Calculated properties

We ran DFT (PBE) on W incorporated on the Hf sublattice (W$_{Hf}$) in HfZrCN (R3m, rhombohedral) (substituted fraction x = 1/7) and found that its lattice constant a is 3.258 angstrom, its lattice parameter c is 16.00 angstrom, its ⟨d$_{NN}$⟩ (dopant site, 6-fold coordination) is 2.270 angstrom and its relative change in volume per atom is -1.159 %.

We ran DFT (PBEsol) on ordered CoGe$_{0.5}$Si$_{0.5}$(100) surface (P2$_{1}$, monoclinic) (film thickness 13.4 Å) and found that its E$_{vac}$ − E$_{F}$ is 4.6 eV.

We ran DFT-LDA on a sheet of HfTiS4 (C2/c) (2 layers) and found that its ionization energy is 6.3 eV.

We ran DFT (PBE) on SnSTe (F-43m, cubic) and found that its lattice constant a is 11.26 angstrom, its calculated density is 5.184 g/cc, its avg. NN distance r$_{NN}$ is 2.746 angstrom and its min. internuclear distance is 2.617 angstrom.

When a free-standing 2D crystal of ordered W$_{0.5}$Mo$_{0.5}$Te$_{0.5}$Se$_{1.5}$ is calculated with HSE06@PBE, the ionization energy is 5.1 eV.

When InTe(010) surface (C2/m, monoclinic) (film thickness 6.7 Å) is calculated with DFT (PBEsol), the avg. NN distance r$_{NN}$ is 2.761 angstrom, the vertical distance between the film's topmost and bottommost nuclei is 4.860 angstrom and the min. internuclear distance is 2.720 angstrom.

When PbSbAsO$_{6}$ (P312, trigonal) is calculated with r2SCAN meta-GGA, the K$_{0}$ is 119 GPa.

We ran DFT (PBE) on wurtzite Si$_{0.5}$Ge$_{0.5}$(10-10) surface (P6$_{3}$mc, hexagonal) (H-terminated 16.9 Å slab) and found that its E$_{vac}$ − E$_{CBM}$ is 3.7 eV.

We ran DFT (PBE) on C substituting for N in Zr3N4 (I41/amd) (1 in 16) and found that its lattice constant a is 6.490 angstrom, its lattice parameter c is 9.187 angstrom, its ⟨d$_{NN}$⟩ (dopant site, 4-fold coordination) is 2.236 angstrom and its relative change in volume per atom is 0.652 %.

When neutral interstitial O (O$_{i}$) in Hf$_{3}$P$_{2}$ (Pnma, orthorhombic) (supercell of 40 atoms) is calculated with DFT (PBEsol), the greatest distance moved by any host atom is 0.146 angstrom.

We ran PET-MAD-S 1.6 (machine-learned potential) on Mo$_{2}$WC$_{3}$ (R32, rhombohedral) and found that its shear modulus (VRH average) is 177.2 GPa, its Hill-averaged Young's modulus is 440.3 GPa, its highest Gamma-point phonon wavenumber of the calculated cell is 558.8 cm^-1, its ΔH$_{mix}$ relative to WC (P-6m2) and MoC (P-6m2) is 10.35 meV per atom, its Poisson's ratio (Hill) is 0.242 and its polycrystalline longitudinal sound velocity is 6.909 km s⁻¹.

When the (001) surface of rock-salt ScN (Fm-3m) (11.3 Å film) is calculated with DFT (PBE), the surface energy γ is 1.2 J/m2.

When a sheet of InGaSSe (P3m1) (3 layers) is calculated with PBE+D3(BJ), the CBM effective mass is 0.19 m_0.

When a neutral P-on-Nb antisite in NbP (I41md) (36-atom cell) is calculated with DFT (PBE), the mean outward displacement of first-shell atoms from the defect site is 0.011 angstrom and the greatest distance moved by any host atom is 0.060 angstrom.

We ran DFT (PBEsol) on neutral interstitial H (H$_{i}$) in ordered Hf$_{0.5}$Ti$_{0.5}$N (P4/mmm, tetragonal) (supercell of 32 atoms) and found that its density of states within about 0.4 eV of the Fermi energy is 0.392 states/eV per atom.

We ran r2SCAN meta-GGA on Pt2Si3 (P63/mmc) and found that its density of states within about 0.2 eV of the Fermi energy is 0.251 states/eV per atom.